DFT (PBE) run on BeS2 in Cccm finished: computed Eg = 1.10 eV